Computed values

In3Ag8 [#12] | PET-OMAD-S (machine-learned potential) | shear modulus (Hill average) 20.16 GPa | Young's modulus (Hill average) 56.45 GPa | Poisson's ratio (Hill average) 0.400 | longitudinal speed of sound in a polycrystal 3.450 km/s | transverse speed of sound in a polycrystal 1.408 km/s | elastic Debye temperature 181.3 K
RuCs2Cl6 [#225], Sr_Cs defect, 1 out of 8 | HSE06 (remark: doubtful) | calculated widest gap near the Fermi level 1.113 eV | calculated gap between filled and empty levels 1.113 eV
Mn8Nb2TiZr [#156] | HISS (remark: doubtful: the cells may be in different spin or electronic states, so their differences needn't come from the stated change) | density of states within about 0.4 eV of the Fermi level 0.580 states/eV per atom | energy of mixing from ZrNbMn4 and TiNbMn4 in the P-3m1 structure 746.8 meV/atom
MoSi2C3 [#186], C_Si^{0} defect (site 1 of 2), 48-atom simulation cell | PBEsol | density of states within about 0.4 eV of the Fermi level 0.311 states/eV per atom
TiAgScS4 [#74] | TM (remark: doubtful: it includes the strain energy of another functional's geometry) | energy of formation -1.31 eV/atom
Sn2O3 [C2/m], sheet, 2 layers | r²SCAN+D3(BJ) | mean electron mass 0.50 m_e
cubic Laves phase Ir2U, La_U defect, 1 out of 8 | SevenNet-0 (machine-learned potential) | substitution energy -0.14 eV
Ta3MgB8 [#191], V_B^{0} defect (site 2 of 2), 48-atom simulation cell | r2SCAN | density of states within about 0.4 eV of the Fermi level 0.225 states/eV per atom
LiNaSeO4(100) surface [#82], 13.2 Å thick film | HSEsol | calculated smallest direct gap 5.798 eV
Fe4VTa [#216], Ta_V^{0} defect, 24-atom simulation cell | HISS | density of states within about 0.4 eV of the Fermi level 0.316 states/eV per atom | spin polarisation near the Fermi level 56.99 % | net spin moment of the cell 40.3 μB | largest spin moment on one atom 2.876 μB
Co6MgSbAs3 [#187], Mg_Co^{0} defect (4-fold site), 33-atom simulation cell | PBEsol | density of states within about 0.4 eV of the Fermi level 0.710 states/eV per atom | net spin moment of the cell 0.001 μB | largest spin moment on one atom 0.000 μB
BiAu4Sr4Sb [#83] | SOGGA | calculated band gap 0.00 eV
NiPd2Sc [#123], Cu_Ni defect, dopant: Cu, 12.5% | MGGAC (remark: doubtful) | net spin moment of the cell 2.249 μB
Al2Ga2In3As7 [#119], Si_Al defect, 1 out of 4 | r2SCAN | lattice constant a 4.150 Å | lattice constant c 40.93 Å | mean distance from the doped site to its 4 nearest neighbours 2.428 Å | change in volume per atom 0.178 %
W3TiN4 [#44] | PBEsol | energy of formation -0.79 eV/atom
InAu5 [#123], Pb_In defect, 1 out of 4 | r2SCAN | density of states within about 0.4 eV of the Fermi level 0.317 states/eV per atom